First-principles data

Q: What does r²SCAN give for orthorhombic Rb2BeH4 in Pnma, no. 62?
A: The ⟨q_Bader⟩(Rb) is 0.81 e, the ⟨q_Bader⟩(Be) is 1.61 e and the ⟨q_Bader⟩(H) is -0.81 e.